Calculated properties

Sr2Sn (space group Pnma) by hybrid DFT (HSE06) -> theoretical least direct gap 0.54 eV, theoretical band gap with spin-orbit coupling 0.51 eV
Be7 Hg1 Po4 Te4 (space group C2) by hybrid DFT (HSE06) -> theoretical least direct gap 2.36 eV, theoretical band gap with spin-orbit coupling 1.66 eV
Ba2 Ge1 Sr2 Te2 (space group Fdd2) by hybrid DFT (HSE06) -> theoretical least direct gap 1.28 eV, theoretical band gap with spin-orbit coupling 1.23 eV
Li1 P1 Sn1 (space group R3m) by hybrid DFT (HSE06) -> theoretical least direct gap 2.04 eV
Al1 Ga1 Mg1 O4 (space group Imma) by hybrid DFT (HSE06) -> theoretical least direct gap 5.47 eV
K2CuV2O8 (space group P21) by r2SCAN+U -> theoretical least direct gap 1.45 eV
Ba2 S6 Ti1 Zr1 (space group P21/c) by r2SCAN+rVV10 -> theoretical least direct gap 0.71 eV
As2 Ge2 O7 (space group P-1) by hybrid DFT (HSE06) -> theoretical least direct gap 5.22 eV, theoretical band gap with spin-orbit coupling 5.18 eV